Simulation summary

Within HSE06 hybrid DFT, a (1 0 0) slab of tetragonal Rb3AuI2 (space group I4/mmm) (7.6 Å thin film) is found to have a mean distance to the nearest neighbour of 3.612 Å, a distance between the film's outermost nuclei of 5.196 Å and a shortest distance between two atoms of 3.539 Å.
A neutral vacant nitrogen site (site 5 of 8) in monoclinic In3Al5N8 (space group Cm) (48-atom supercell, referenced to the pure elements) was studied in PET-OMat-S (machine-learned potential), where its formation energy equals 1.25 eV.